First-principles data

Within PBEsol, orthorhombic Y₂TiNiCu₂Al₃ (Amm2) (remark: without LO-TO splitting) is found to have a highest-frequency Γ mode without LO–TO splitting of 333 cm^-1.
rhombohedral RbZn₂BO₃Br₂ (R32) was studied in r²SCAN+D4 (remark: without LO-TO splitting), where its highest-frequency Γ mode without LO–TO splitting equals 1263 cm^-1.
In4SbPBi2 (I-4) was studied in BLYP (remark: without LO-TO splitting), where its highest-frequency Γ mode without LO–TO splitting equals 246 cm^-1.
cubic TaFeIrAl (F4̄3m) was studied in LDA (remark: without LO-TO splitting), where its highest-frequency Γ mode without LO–TO splitting equals 309 cm^-1.
Within PET-MAD-S 1.6+D3(BJ) (machine-learned potential), TeAsBr (P3m1) (on the lattice of TeAsCl) (remark: without LO-TO splitting) is found to have a highest-frequency Γ mode without LO–TO splitting of 230 cm^-1.
Within HSE06, tetragonal CaCo₂SiPb (I4mm) (remark: without LO-TO splitting) is found to have a highest-frequency Γ mode without LO–TO splitting of 415 cm^-1.
Within HSE06, orthorhombic V₃Ru (Immm) (in the unit cell of Nb₃Ru) (remark: without LO-TO splitting) is found to have a highest-frequency Γ mode without LO–TO splitting of 252 cm^-1.
Within r2SCAN, In5N2PSbAs (Cm) (remark: without LO-TO splitting) is found to have a highest-frequency Γ mode without LO–TO splitting of 488 cm^-1.
tetragonal IrCu (P4mm) was studied in PBEsol (remark: without LO-TO splitting), where its highest-frequency Γ mode without LO–TO splitting equals 250 cm^-1.
rhombohedral HfW₂N₃ (R32) was studied in PET-MAD-S 1.6 (machine-learned potential) (remark: without LO-TO splitting), where its highest-frequency Γ mode without LO–TO splitting equals 601 cm^-1.
Within PBEsol, ilmenite-type ZnSiO₃ (under uniaxial strain of -0.75% in the [11̄00] direction) (remark: without LO-TO splitting) is found to have a highest-frequency Γ mode without LO–TO splitting of 773 cm^-1.
Within r2SCAN, monoclinic AgHgInS₃ (Cm) (remark: without LO-TO splitting) is found to have a highest-frequency Γ mode without LO–TO splitting of 326 cm^-1.